With DFT-LDA, we obtain for Be-substituted m-phase ZrO2 (P21/c) with a Be cation fraction of 3.12% and a compensating O-vacancy fraction of 1.56% (epitaxially strained to the (001) plane of the polar phase at -2% biaxial strain, in its own lowest-energy orientation, single Zr31BeO63 SQS) (remark: not checked against measurements) a shortest edge of the pseudocubic cell of 4.934 Å, a middle edge of the pseudocubic cell of 5.104 Å and a longest edge of the pseudocubic cell of 5.312 Å.
Calculations on Sc-substituted m-phase ZrO2 (P21/c) with a Sc cation fraction of 18.8% and a compensating O-vacancy fraction of 4.69% (zero pressure, one Zr26Sc6O61 SQS) with r2SCAN+rVV10 (remark: not checked against measurements) yield a shortest edge of the pseudocubic cell of 5.153 Å, a middle edge of the pseudocubic cell of 5.187 Å and a longest edge of the pseudocubic cell of 5.289 Å.
Calculations on Ge-substituted ZrO2 (monoclinic, P21/c) with a Ge cation fraction of 6.25% (epitaxially strained to the (111) plane of the polar phase at -2% biaxial strain, in its own lowest-energy orientation, single Zr30Ge2O64 SQS) with r2SCAN+rVV10 (remark: not checked against measurements; the monoclinic phase is strongly distorted) yield a shortest edge of the pseudocubic cell of 5.055 Å, a middle edge of the pseudocubic cell of 5.150 Å and a longest edge of the pseudocubic cell of 5.357 Å.
With DFT (PBEsol), we obtain for Ti-substituted HfO2 (monoclinic, P21/c) with a Ti cation fraction of 6.25% (epitaxially strained to the (111) plane of the polar phase at +2% biaxial strain, in its own lowest-energy orientation, single Hf30Ti2O64 SQS) (remark: not checked against measurements) a shortest edge of the pseudocubic cell of 4.910 Å, a middle edge of the pseudocubic cell of 5.083 Å and a longest edge of the pseudocubic cell of 5.284 Å.
With r2SCAN+rVV10, we obtain for the antipolar Pbca phase of HfO2 (epitaxial constraint: polar phase (011), biaxial strain 0%, orientation chosen by lowest energy for this phase) (remark: not checked against measurements) a shortest edge of the pseudocubic cell of 4.991 Å, a middle edge of the pseudocubic cell of 5.049 Å and a longest edge of the pseudocubic cell of 5.231 Å.
With r2SCAN+rVV10, we obtain for Ba-substituted m-phase ZrO2 (P21/c) with a Ba cation fraction of 3.12% and a compensating O-vacancy fraction of 1.56% (epitaxially strained to the (111) plane of the polar phase at +1% biaxial strain, in its own lowest-energy orientation, single Zr31BaO63 SQS) (remark: not checked against measurements) a shortest edge of the pseudocubic cell of 4.966 Å, a middle edge of the pseudocubic cell of 5.129 Å and a longest edge of the pseudocubic cell of 5.329 Å.
With r2SCAN+rVV10, we obtain for Bi-substituted m-phase ZrO2 (P21/c) with a Bi cation fraction of 6.25% and a compensating O-vacancy fraction of 1.56% (zero pressure, one Zr30Bi2O63 SQS) (remark: not checked against measurements) a shortest edge of the pseudocubic cell of 5.138 Å, a middle edge of the pseudocubic cell of 5.268 Å and a longest edge of the pseudocubic cell of 5.295 Å.
With DFT-LDA, we obtain for Al-substituted m-phase HfO2 (P21/c) with an Al cation fraction of 6.25% and a compensating O-vacancy fraction of 1.56% (epitaxially strained to the (001) plane of the polar phase at +3% biaxial strain, in its own lowest-energy orientation, single Hf30Al2O63 SQS) (remark: not checked against measurements) a shortest edge of the pseudocubic cell of 5.020 Å, a middle edge of the pseudocubic cell of 5.107 Å and a longest edge of the pseudocubic cell of 5.322 Å.